DFT results

Within DFT (r2SCAN), NbTaV in Imma, no. 74 is found to have a ΔE$_f$ of 0.02 eV atom⁻¹.

Zr4P2SeS3 in Pm was studied in r2SCAN+D3(BJ), where its ΔE$_f$ equals -1.70 eV atom⁻¹.

Hf$_2$Sb$_3$Sn in P$\bar{4}$m2, no. 115 was studied in r2SCAN+SOC, where its ΔE$_f$ equals -0.41 eV atom⁻¹.

Hf2Te5Se in Pm was studied in rVV10, where its ΔE$_f$ equals -0.61 eV atom⁻¹.

Al$_2$Co$_2$Ge in P$\bar{3}$m1, no. 164 was studied in DFT (r2SCAN), where its ΔE$_f$ equals -0.32 eV atom⁻¹.

Within hybrid DFT (HSE06), Nb$_4$V in R$\bar{3}$m, no. 166 (remark: doubtful: it includes the strain energy of another functional's geometry) is found to have a ΔE$_f$ of 0.06 eV atom⁻¹.

Sc3AlO in Cmmm was studied in DFT-LDA, where its ΔE$_f$ equals -1.65 eV atom⁻¹.

Within SevenNet-l3i5 (machine-learned potential), YSeF (yttrium selenide fluoride) in P4/nmm, no. 129 is found to have a ΔE$_f$ of -2.44 eV atom⁻¹.

Ag$_2$CuSbTe$_4$ in I$\bar{4}$2m, no. 121 was studied in r2SCAN+SOC, where its ΔE$_f$ equals -0.05 eV atom⁻¹.

Within DFT (PBEsol), AgAlGa$_2$Gd in I$\bar{4}$m2, no. 119 is found to have a ΔE$_f$ of -0.51 eV atom⁻¹.

Within PET-OMAD-S (machine-learned potential), MgCd5Zn4Sn2 in I4/mmm is found to have a ΔE$_f$ of 0.04 eV atom⁻¹.

CsF$_6$HgLi in P3m1, no. 156 was studied in PET-MAD-S 1.6 (machine-learned potential), where its ΔE$_f$ equals -1.91 eV atom⁻¹.

Hf2Mo in Cmcm was studied in MACE-MPA-0 (machine-learned potential), where its ΔE$_f$ equals -0.03 eV atom⁻¹.

Within DFT (PBEsol), GaHfNiPd in F$\bar{4}$3m, no. 216 is found to have a ΔE$_f$ of -0.64 eV atom⁻¹.

AsScSr in P4/nmm, no. 129 was studied in DFT (PBEsol), where its ΔE$_f$ equals -0.93 eV atom⁻¹.

Within r2SCAN+D3(BJ), Nb8Ga in Fmmm is found to have a ΔE$_f$ of -0.06 eV atom⁻¹.